{"formula": "AlSb", "sg": "F-43m", "case": "interstitial Fe", "xc": "DD-RSH-CAM", "nearest-neighbour distance dNN of Fe (neighbour: Al), charge +2 [Å]": 2.79, "nearest-neighbour distance dNN of Fe (neighbour: Al), charge +1 [Å]": 2.70, "nearest-neighbour distance dNN of Fe (neighbour: Al), charge 0 [Å]": 2.65}